Calculated properties

| Compound | Case | Method | Remark | Calculated Δ(E_C − E_V) of the pristine host with the same density n of jellium-compensated electrons [eV] | Blue shift of the absorption edge of the undoped host at the same electron concentration in jellium [eV] | Electron optical effective mass (undoped host, same electron concentration, jellium background) [mₑ] | Unscreened plasma energy E_p of the undoped host with an equal conduction-electron density on a uniform positive background [eV] |
|---|---|---|---|---|---|---|---|
| Br-doped wurtzite CdS (P6₃mc) with Br on 2.78% of the S sites (5.5×10²⁰ cm⁻³) | periodic array of neutral dopants, at the undoped r2SCAN+rVV10 lattice, no spin-orbit coupling | HSE06 on r2SCAN geometries | this method missed its lab check | -0.070 | 1.053 | 0.354 | 1.47 |
| wurtzite CdS (P6₃mc) with an Al-for-Cd substitution of 6.25%, 1.2×10²¹ per cm³ | periodic array of neutral dopants, at the undoped r2SCAN+rVV10 lattice, no spin-orbit coupling | LAK on r2SCAN geometries | the same calculation in HSE06 missed its lab check | -0.003 | 1.518 | 0.509 | 1.84 |